Computed values

[HSE06 on r²SCAN geometries] a-InGaZnO4 (low density, 4.75 g/cc), Ga atom (bonded to 4 O; 3.23 Å from the defect) at an O vacancy holding two H (charge 0; as two H on metals; the missing O was bonded to 2 In, 1 Ga and 1 Zn; nearest metals In at 2.0 Å, Ga at 2.3 Å, In at 2.5 Å, Zn at 2.5 Å and Zn at 3.4 Å) (remark: such values missed their lab check; a learned potential made the glass): NQCC C_Q for Ga-71 = 22.2 MHz
[r2SCAN] amorphous In-Ga-Zn-O (In:Ga:Zn = 5:1:6), Ga atom (bonded to 4 O; 3.79 Å from the defect) at interstitial H (charge +1; as a hydroxyl; nearest metals In at 2.6 Å, In at 2.6 Å, In at 2.7 Å, In at 2.8 Å and Zn at 3.5 Å) (remark: such values missed their lab check; a learned potential made the glass; includes a lasting rearrangement of the glass): NQCC C_Q for Ga-71 = 12.6 MHz, asymmetry parameter of the nuclear quadrupole interaction = 0.80